Calculated properties

SiOCH model surface of methylated a-SiO2 (2.8 Si-CH3/nm², 1.4 OH/nm²), reaction PH3 → PH2* + H* (with the H going to the surface's O, opening one of the surface's Si-O bonds), 1.45 nm² cell, gas at 10 Pa | transition-state theory on HSE06-D3(BJ)//r2SCAN+rVV10 (remark: r2SCAN+rVV10 missed its lab check on sticking probabilities; a lower path may exist; one patch of a glass that a learned potential made; the product can fall back, so it assumes a further step that takes 1 s; the slab may have a lower form; with estimated vibrations) | lg(r_net / s⁻¹) per site, competing pathways excluded, T = 150 °C -28.1 | lg(r_net / s⁻¹) per site, competing pathways excluded, T = 250 °C -25.2 | lg(r_net / s⁻¹) per site, competing pathways excluded, T = 350 °C -23.2 | lg(r_net / s⁻¹) per site, competing pathways excluded, T = 450 °C -21.8
rhodium metal (Rh) (Fm-3m, #225), Br diffusing interstitially, under 1 bar each of HBr and H2, as if the solution stayed dilute and no compound formed | r2SCAN+rVV10 + harmonic transition-state theory on rescaled r2SCAN geometries and vibrations (remark: not checked against measurements; the small cell strains the interstitial, raising its energy; the small cell strains the saddle, raising its energy) | log10 P (permeability in atoms/m/s, T = 100 °C) -103.8 | log10 P (permeability in atoms/m/s, T = 400 °C) -49.8 | log10 P (permeability in atoms/m/s, T = 800 °C) -24.7